First-principles data

ωB97M-V//ωB97X-D3(BJ) run on gaseous ReCl⁻, anion of: rhenium monochloride finished: multiplicity of the most stable spin state = 6
ωB97M-V//PBE0-D3(BJ) run on gaseous V(SMe)4 finished: multiplicity (2S + 1) of the ground state = 2
ωB97M-V//ωB97X-D3(BJ) run on gaseous RhOBr⁻, anion of: bromooxorhodium finished: multiplicity of the most stable spin state = 4
ωB97M-V//PBE0-D3(BJ) run on gaseous MoF3 finished: multiplicity (2S + 1) of the ground state = 4
ωB97M-V//ωB97X-D3(BJ) run on gaseous IrH2Cl⁻, anion of: chlorodihydridoiridium finished: multiplicity of the most stable spin state = 2
ωB97M-V//ωB97X-D3(BJ) run on gaseous GeMeEt, name: ethyl(methyl)germanium finished: multiplicity of the most stable spin state = 1
ωB97M-V//PBE0-D3(BJ) run on gaseous Cu(dmap)2, dmap: 1-dimethylamino-2-propoxide finished: multiplicity of the electronic ground state = 2
ωB97M-V//PBE0-D3(BJ) run on gaseous Mo(OH)5 finished: multiplicity (2S + 1) of the ground state = 2
ωB97M-V//ωB97X-D3(BJ) run on gaseous Si(NMe2)2(OiPr)⁺, cation of: bis(dimethylamido)(isopropoxo)silicon finished: multiplicity of the most stable spin state = 1
ωB97M-V//ωB97X-D3(BJ) run on gaseous Mn(MeCp)(CO)⁺, cation of: carbonyl(methylcyclopentadienyl)manganese finished: multiplicity of the most stable spin state = 6
ωB97M-V//ωB97X-D3(BJ) run on gaseous Ru(CO)4⁺, cation of: tetracarbonylruthenium finished: multiplicity of the most stable spin state = 2
ωB97M-V//ωB97X-D3(BJ) run on gaseous Mo(CO)5(N2)⁻, in loosely held pieces, anion of: pentacarbonyl(dinitrogen)molybdenum finished: multiplicity of the most stable spin state = 2
ωB97M-V//ωB97X-D3(BJ) run on gaseous MoCp2Br⁻, anion of: bromobis(cyclopentadienyl)molybdenum finished: multiplicity of the most stable spin state = 1
ωB97M-V//ωB97X-D3(BJ) run on gaseous Rh(OAc)3⁻, anion of: tris(acetato)rhodium finished: multiplicity of the most stable spin state = 2
ωB97M-V//ωB97X-D3(BJ) run on gaseous Ru(N2)⁺, cation of: (dinitrogen)ruthenium finished: multiplicity of the most stable spin state = 4
ωB97M-V//ωB97X-D3(BJ) run on gaseous Ru(O2CH)⁻, anion of: (formato)ruthenium finished: multiplicity of the most stable spin state = 5
ωB97M-V//ωB97X-D3(BJ) run on gaseous SiCp⁻, rearranged, anion of: (cyclopentadienyl)silicon (remark: a ground state's spin is unsure) finished: multiplicity of the most stable spin state = 1
ωB97M-V//ωB97X-D3(BJ) run on gaseous Mo(PF3)⁻, anion of: (trifluorophosphine)molybdenum (remark: a ground state's spin is unsure; spin-contaminated) finished: multiplicity of the most stable spin state = 4
ωB97M-V//PBE0-D3(BJ) run on gaseous Fe(CO)5 finished: multiplicity (2S + 1) of the ground state = 1
ωB97M-V//ωB97X-D3(BJ) run on gaseous Si(NHtBu)⁻, anion of: (tert-butylamido)silicon (remark: a ground state's spin is unsure; the ion is at best metastable) finished: multiplicity of the most stable spin state = 3
ωB97M-V//ωB97X-D3(BJ) run on gaseous W(NH2)⁻, anion of: amidotungsten finished: multiplicity of the most stable spin state = 5
ωB97M-V//PBE0-D3(BJ) run on gaseous BI2 finished: multiplicity (2S + 1) of the ground state = 2
ωB97M-V//ωB97X-D3(BJ) run on gaseous TiCp(NMe2), name: (cyclopentadienyl)(dimethylamido)titanium finished: multiplicity of the most stable spin state = 3
ωB97M-V//ωB97X-D3(BJ) run on gaseous SbH2⁺, cation of: antimony dihydride finished: multiplicity of the most stable spin state = 1